Simulation summary

InAlPAs [Pmm2], +3% biaxial strain in the (001) plane, other dimensions held by PBE → average nearest-neighbor distance 2.527 Å, shortest center-to-vertex distance in the As coordination polyhedron 2.537 Å, distance from As to its farthest first-shell neighbor 2.678 Å
CaSc₂ZrO₆ [R32] by vdW-DF-cx → electron effective mass m* 0.72 m0
LaAg₂ [P6/mmm], in the unit cell of LaZn₂ by r2SCAN → average nearest-neighbor distance 2.852 Å, average of the 3 shortest interatomic distances from the Ag site 2.655 Å
CoPtSi₂ [Pmc2₁], (001) plane strained biaxially by +2.25% by PBEsol → calculated electronic band gap 0.00 eV